HSE06 gives ζ′-Au5Sn (uniaxial strain ε = +1.5% along [0001]) a lowest ω_opt(Γ) (< 0 if imaginary) of 34.84 1/cm. r2SCAN gives rhombohedral CdIn4P4S in No. 160 an a of 4.172 Å, a c of 51.19 Å, a mass per unit volume of 4.697 g/cm^3 and an average nearest-neighbour interatomic distance of 2.534 Å. r2SCAN predicts that InGa5AlP7 in R3m (remark: without LO-TO splitting) has a highest-frequency Γ mode without LO–TO splitting of 456 1/cm. HSE06 gives tetragonal Si3Ge2Sn in No. 119 a calculated direct gap Eg,dir of 0.791 eV. PBEsol gives tetragonal Zr2Si3C5 in No. 119 a bulk modulus B of 183 GPa. B3PW91 gives monoclinic YSc2Al2N5 in No. 8 a calculated band gap of 1.95 eV. DD-RSH-CAM predicts that triclinic Cs3KH4O4 in No. 1 has a calculated band gap of 7.73 eV. r²SCAN+D3(BJ) gives orthorhombic Fr2CuAgTiTe4 in No. 21 a cell volume per atom of 34.6 A^3/atom. PET-OMAD-S (machine-learned potential) predicts that rhombohedral CaCdC2N4 in No. 166 (1/1 SL) has an enthalpy of formation of -0.46 eV/atom. r2SCAN gives Ca2N2F in C2/c (on the lattice of Ba2N2F) a DOS within ~0.2 eV of EF of 0.362 states/eV per atom. r2SCAN predicts that hexagonal YLa in No. 187 has a DOS within ~0.2 eV of EF of 1.985 states/eV per atom, a Fermi velocity averaged over the Fermi surface of 2.577 10⁵ m/s, a free-carrier plasma energy averaged over all directions of 3.451 eV, a Drude plasma frequency for light polarized in the basal plane of 3.494 eV, a ħω_p,c of 3.366 eV and a ρ0λ averaged over transport directions of 14.47 10⁻¹⁶ Ω m². HSE12s gives orthorhombic Ca2PdNiZn in No. 44 (+1.5% biaxial strain parallel to (001)) a cell volume per atom of 21.1 A^3/atom. r2SCAN gives W2Ru3Al3 in Amm2 a DOS within ~0.2 eV of EF of 0.380 states/eV per atom. r²SCAN+rVV10 predicts that YAlI4 in C2/m has a lowest ω_opt(Γ) (< 0 if imaginary) of 35.84 1/cm. r2SCAN gives orthorhombic InGa2P3 in No. 36 (+2.4% biaxial strain parallel to (100)) a longest P–X distance (X = first-shell neighbor) of 2.595 Å and a lattice strain perpendicular to the (100) planes of -1.229 %. PBEsol predicts that Na2AgAuSe2 in P-6m2 has a lowest ω_opt(Γ) (< 0 if imaginary) of 32.55 1/cm. SG4 gives Ag2CdGeSeTe3 in Cm (+2% uniaxial strain along [100]) an E_strained − E_unstrained of 1.283 meV atom⁻¹ and a tension-positive uniaxial stress of 0.706 GPa. mTASK predicts that rhombohedral Ti2Ru3Sb2 in No. 160 has a directionally averaged hole effective mass (harmonic mean) of 0.512 m_e. r2SCAN predicts that Ta3TiV2C6 in P3m1 has an a of 3.080 Å, a c of 14.97 Å, a mass per unit volume of 10.32 g/cm^3 and an average nearest-neighbour interatomic distance of 2.164 Å. PET-OMat-S (machine-learned potential) gives orthorhombic SrLaAuSTe2 in No. 63 ((001)-plane biaxial strain: +1.6%, cell clamped out of plane) an E_strained − E_unstrained of 4.397 meV atom⁻¹ and a mean in-plane stress (negative in compression) of 1.430 GPa. HSE06 gives cubic Ni4Sn5Ge3 in No. 215 a calculated band gap of 0.00 eV. r2SCAN gives MgCd4Te5 in I-4 (remark: doubtful) a c-axis κ_lat at 300 K of 4.313 W/(m·K). r2SCAN predicts that YAgCu in I4mm has a basal-plane ρλ of 14.23 10⁻¹⁶ Ω m² and a ρλ along the c-axis of 17.63 10⁻¹⁶ Ω m². HSE06 gives rhombohedral Cd8S6SeTe in No. 160 a calculated band gap of 0.53 eV.